Computed values

formula; method; remark; Schottky barrier to the conduction band [eV]; Schottky barrier to the valence band [eV]
I41/amd Zr9S2(110) on P63/mmc WSe2(0001); r²SCAN+rVV10 with HSE06 band edges; this method failed a lab check: a barrier's change between two metals on one substrate; 0.63; 0.79